First-principles data

crystal & method & remark & barrier to pass through the sheet from where it lands [eV] \\
\hline
single Al atom on defective monolayer h-BN (divacancy, free-standing) & r2SCAN+rVV10 & not checked against measurements; the atom falls into the opening, which then holds it; a hop in from further out wasn't calculated; leaving the opening costs more & 0.00 \\